DFT results

Crystal & Symmetry & System & Functional & Remark & Result \\
\hline
gas-phase dissociation ZrMe4 → ZrMe3 + CH3 & - & - & B2GP-PLYP-D3(BJ)//ωB97X-D3(BJ) & not checked against measurements & bond dissociation energy at 0 K 3.19 eV \\
film of SiO$_{2}$ on (001) Si$_{0.75}$Ge$_{0.25}$ fully strained to Si & - & Si atom (bonded to 3 O at 1.62 to 1.66 Å and 1 Si at 2.47 Å; 1.3 Å from the defect's centre; 5.6 Å into the amorphous SiO2 from the interface) at an O vacancy (charge 0; 5.6 Å into the amorphous SiO2 from the interface) in a stack & PBEsol ΔSCF on HSE06 geometries & atoms' shifts narrowly missed their lab check; one small model of the interface; the alloy is an ordered stand-in; a final state kept from drawing electrons into an empty level; the frozen core made Si's shifts 12% too large in test molecules; includes this model's interface dipole & Si 2p core-level shift relative to the mean binding energy inside defect-free Si$_{0.75}$Ge$_{0.25}$ 3.52 eV; ΔE$_{init}$(Si 2p) relative to the mean binding energy inside defect-free Si$_{0.75}$Ge$_{0.25}$ 1.57 eV; screening contribution to the Si 2p core-level shift, referenced to the average inside the Si$_{0.75}$Ge$_{0.25}$ without the defect 1.95 eV \\
Gd-doped tetragonal (P42/nmc) Hf$_{0.5}$Zr$_{0.5}$O$_{2}$ with Gd on 12.5% of cation sites and compensating vacancies on 3.12% of O sites & - & in-plane cell vectors of the polar phase's (001) plane scaled by +2% biaxial strain, own orientation of lowest energy, one special quasi-random Hf$_{14}$Zr$_{14}$Gd$_{4}$O$_{62}$ cell & DFT (LDA) & not checked against measurements; the tetragonal cell is distorted, and is tetragonal only on average & short lattice constant of the pseudocubic cell 5.006 angstrom; b$_{pc}$ (a$_{pc}$ ≤ b$_{pc}$ ≤ c$_{pc}$) 5.144 angstrom; largest pseudocubic lattice parameter 5.310 angstrom \\
reaction Al(iPr-amd)(C2H5)2* → Al(iPr-amd)(C2H5)* + C2H5* on Al/Ni-terminated NiAl(110) & - & iPr-amd: N,N'-diisopropylacetamidinate & rev-vdW-DF2 & this method puts whole depositions too far uphill & reaction energy relative to isolated adsorbed species, without coadsorbate interactions -0.38 eV \\
Y4Co3Ga16 & P4/mmm & r2SCAN structure & LAK + Boltzmann transport with a constant mean free path & the same calculation in r2SCAN missed its lab check; so anisotropic that a polycrystal's value can lie far from the mean & Hall carrier concentration n$_{H}$ at 295 K (from the magnitude of the mean R$_{H}$) 0.492 ×10²² cm⁻³; μ$_{Hall}$/ℓ (T = 295 K, MFP ℓ in nm) 3.17 cm2/V·s \\
Mo on Al's site in a stack of amorphous Al2O3 between Mo(110) electrodes & - & 2.3 Å from the electrode's outer plane at interface 1, at a site bonded to 4 O, 8.9×10¹³ per cm² & DFT-HSE06 & one site in one model; the defect moves or rebonds away from this site; includes another atom's leaving its site & defect-induced gain in Bader electrons of the electrode 0.05; q$_{B}$(Mo), the net Bader charge 1.59 e \\
germanium & Fd-3m & In on Ge's site at the coherent twin boundary on (111), q = -1 & r²SCAN (VASP) & - & Bader charge of In at the site nearest the fault plane 0.4 e; minimum In–Ge separation for the site nearest the fault plane 2.563 angstrom; In off-site displacement (site nearest the fault plane) 0.01 angstrom; Bader charge on In in the bulk-like region far from the fault 0.4 e; smallest indium–germanium separation well away from the fault 2.559 angstrom; distance of the In atom from its ideal site in the bulk-like region far from the fault 0.00 angstrom \\
amorphous In-Ga mixed oxide with a molar In-to-Ga ratio of 1:5 & - & O atom (bonded to 1 In and 2 Ga; to 2 In and 2 Ga without the defect; 3.89 Å from the defect) at an O vacancy (charge +2; the missing O was bonded to 1 In and 3 Ga; nearest metals In at 2.0 Å, Ga at 2.2 Å, Ga at 2.4 Å, Ga at 2.8 Å and Ga at 3.3 Å) & DFT-r2SCAN & not checked against measurements; a learned potential made the glass; includes a lasting rearrangement of the glass; without the cell's charged background, about 0.2 eV higher per unit of positive charge; with the core hole its sign may differ & initial-state O 1s core-level binding energy shift relative to the O average in the defect-free film 0.72 eV; initial-state contribution to the O 1s binding energy shift, referenced to the same atom with no defect present 0.54 eV \\
hexagonal molybdenum ditelluride & - & $\mathrm{Re_{Mo}}$ center & DFT-HSE06 & - & emission FWHM at 300 K for hole capture in charge state 0 0.26 eV \\
gas-phase reaction BiMe2I → BiMe2 + I & - & - & a collision-limit estimate on PBE0-D3(BJ) & not checked against measurements & upper bound on log10(k∞/s⁻¹) at 200 °C -8.7; upper bound on log10(k∞/s⁻¹) at 300 °C -4.4; upper bound on log10(k∞/s⁻¹) at 400 °C -1.4 \\
α-Al2O3 & R-3c & interstitial As & r²SCAN with HSE06 band edges & a lower state may be missing; the guest may have taken a host atom's site; an unsure finite-size correction; the host's gap may be too narrow & (3+/5+) transition level above the valence band 1.95 eV; (3+/5+) transition level below the conduction band 6.16 eV \\
amorphous SiO2 with 4.1 OH per nm² & - & band of the Si-O stretch of OH bonded to Si (mixed with the motion of the slab's own bonds; the lower in wavenumber of 2 such; one mode per cell) at the reacting site before the step O-H* + O-Hf(C5H5)(NMe2)2* → (O)2Hf(C5H5)(NMe2)* + HNMe2 (earlier: HfCp(NMe2)3 binds at O-H and loses NMe2 as HNMe2), 1.5 nm² cell & r²SCAN+rVV10 & such values missed their lab check in r2SCAN+rVV10; one small patch, and a learned potential made the glass & ν̃_harm 925 cm-1; ω$_{harm}$ (D in place of H) 923 cm-1 \\
HZO & Pc & $\mathrm{Ge_{Hf}}$ center, chemically ordered alloy, most stable configuration at every charge state & DD-r²SCAN & the supercell may bias an open shell's anisotropy; not checked against measurements & min eig(P$_{ij}$), elastic dipole tensor, q = +1, E$_{F}$ − E$_{VBM}$ = 0 (positive for expansion) -6.5 eV; middle eigenvalue of the elastic dipole tensor, charge state +1, E$_{F}$ at the valence band maximum (positive for lattice expansion) -1.2 eV; largest eigenvalue of the defect force-dipole tensor at charge +1, with the Fermi level at the valence band edge (positive when the defect expands the lattice) 6.1 eV \\
cubic diamond (carbon) & - & $\mathrm{H_{C}}$ center, q = +1, H relaxed off-site, no electron–phonon scattering, defect density 1e20 cm⁻³, T = 300 K, relaxation time approximation & HSE06 (partly with r²SCAN force constants) + T-matrix and Boltzmann transport & the same calculation in r2SCAN missed its lab check on dopants that give free carriers; from a small supercell, whose images affect the defect strongly & frequency at which the cumulative κ$_{L}$ reaches 50% of its total 5.5 THz; phonon mean-free-path threshold below which 50% of heat conduction occurs 1800 nm \\
cubic scandium(III) oxide & Ia-3 & $\mathrm{B_{Sc}}$ center, Wyckoff 24d, CN = 6 (O), d$_{avg}$ = 2.12 Å & DD-RSH-CAM & - & r$_{min}$(B–O), charge state q = +4 1.38 angstrom; off-center distance of the B dopant, charge state +4 1.04 angstrom; r$_{min}$(B–O), charge state q = +2 1.44 angstrom; off-center distance of the B dopant, charge state +2 0.80 angstrom; r$_{min}$(B–O), charge state q = +1 1.39 angstrom; off-center distance of the B dopant, charge state +1 0.98 angstrom \\
gaseous GaF3(thf)⁺ & - & doublet, in loosely held pieces, cation of: trifluoro(tetrahydrofuran)gallium & ωB97X-D3(BJ) & - & d$_{min}$(Ga–F) 1.707 angstrom; d(Ga–O) 3.981 angstrom \\
electron ionization of gaseous InF(NH$_{2}$) with neutral loss of InF to leave NH$_{2}$⁺ and 2 free electrons & - & - & r²SCAN-D4//ωB97X-D3(BJ) & not checked against measurements & minimum energy thermochemically required for the reaction at 0 K 11.97 eV \\
aluminum & Fm-3m & Cu on Al's site at the 1/2⟨110⟩ edge dislocation, slip vector 1/2⟨110⟩ on (111), line sense along ⟨112⟩, one defect per 9.8 Å of dislocation length & DFT-PBEsol & - & d$_{NN}$(Cu) at the dislocation core 2.6 angstrom; Loewdin partial charge of the copper atom at the dislocation core 0.82 e; distance r from the core center, most stable site 3.6 angstrom; ΔV/V (Voronoi) of its most favorable site in the clean core -2.0 % \\
reaction Al(C2H5)2(acac)* → Al(C2H5)(acac)* + C2H5* on Al-terminated θ-CuAl2(001) & - & acac: acetylacetonate & rev-vdW-DF2 & - & TS Al···C distance (bond cleavage) 2.26 angstrom; abs(ν$_{imag}$) at the TS, rigid slab 47 cm-1; q$_{ads}$(TS), net Bader charge -1.78 e; zero-point vibrational energy correction to the forward reaction barrier -0.02 eV \\
amorphous Si$_{3}$N$_{4}$ film surface with NH$_{2}$ and NH site densities of 4.3 and 4.3 nm⁻², respectively & - & reaction N-H* + Ru(EtCp)(dmpd) → N-Ru(EtCp)* + Hdmpd (Ru(EtCp)(dmpd) = (2,4-dimethylpentadienyl)(ethylcyclopentadienyl)ruthenium) at a full inhibitor layer of acetylacetone (enol) (bound by Hacac + NH2* → C5H7O2* + NH3; 3.4 per nm²), 1.16 nm² supercell, gas pressure 10 Pa & transition-state theory on rev-vdW-DF2//r²SCAN+rVV10 & not checked against measurements; from a constrained structure, not a true saddle; its edge-sharing tetrahedra may be unusually reactive; one patch of a glass that a learned potential made; other bonds change too; the final products' energy is unknown; the slab has a lower form; with estimated vibrations & log10(r$_{net}$ / s⁻¹) per site at 150 °C, competing reactions neglected -65.9; log10(r$_{net}$ / s⁻¹) per site at 250 °C, competing reactions neglected -53.4; log10(r$_{net}$ / s⁻¹) per site at 350 °C, competing reactions neglected -45.0 \\
monoclinic HfO2 & P21/c & Pb on Hf's site, net spin 1 μB at charge +1 and 0 μB at charge 0 & DD-r²SCAN & such values missed their lab check & effective phonon energy at charge +1, +1/0 configuration coordinate 26 meV; ΔE$_{rel}$ at q = 0, initial geometry q = +1 1.31 eV; mean number of phonons emitted (Huang–Rhys factor) on relaxing in charge state 0 from the charge +1 geometry 39; effective phonon energy at charge 0, +1/0 configuration coordinate 29 meV; luminescence band width at 0 K for capture of an electron by the defect with charge +1 0.54 eV \\
gas-phase oxidative addition MoCp2 + CH3OH → MoH(CH3O)Cp2 & - & - & r²SCAN-D4//ωB97X-D3(BJ) & the same calculation in ωB97M-V missed its lab check on transition metals' reaction enthalpies & enthalpy change of the reaction at 298 K -108.3 kJ mol⁻¹ \\
bare W(110) surface & - & inhibitor layer of HCOOH (bound by HCOOH → CHO2* + ½ H2), A = 1.48 nm², θ = 0.7 molecules nm⁻² & r²SCAN+rVV10 & - & fraction of surface area covered by the molecules' vdW spheres 0.10; largest opening diameter 10.7 angstrom; mean h$_{top}$ of the molecules, measured from the surface 3.9 angstrom \\
a-InGaZnO$_{4}$ at a low density of 4.75 g/cm³ & - & mean spectrum of 8 random O atoms, undefected host, quenched structure no. 2, broadening width 1 eV, energies corrected to reproduce the experimental peak in ZnO & LAK with a full core hole on r²SCAN geometries & such values missed their lab check; a learned potential made the glass & O K-edge absorption onset at a cross section of 0.25 Mb 531.82 eV; O K-edge absorption centroid position in the 528–548 eV window 538.39 eV; E$_{peak}$ of the O K-edge absorption (single peak) 534.8 eV \\